{"formula": "As3Ca3Ga", "sg": "Pnma", "xc": "r2SCAN+rVV10", "shear modulus of elasticity [GPa]": 34, "Young's modulus of elasticity [GPa]": 84}
{"formula": "Ba3Lu4O9", "sg": "R32", "xc": "r2SCAN meta-GGA", "shear modulus of elasticity [GPa]": 58, "Young's modulus of elasticity [GPa]": 150}
{"formula": "RbTl5O3", "sg": "P31m", "xc": "r2SCAN+rVV10", "shear modulus of elasticity [GPa]": 13, "Young's modulus of elasticity [GPa]": 33}
{"formula": "Al6CrTi", "sg": "P4/mmm", "xc": "r2SCAN meta-GGA", "shear modulus of elasticity [GPa]": 93, "Young's modulus of elasticity [GPa]": 217}